Task: estimate the r2SCAN with HSE06 band edges result for the point defect Sr_W in tungsten(VI) oxide (P2_1/c) (remark: the host's gap is unsure; the carriers probably lie mostly on the host's atoms).
Answer: (2−/4−) level relative to the valence band maximum 1.96 eV and (2−/4−) level's depth below the conduction band minimum 1.15 eV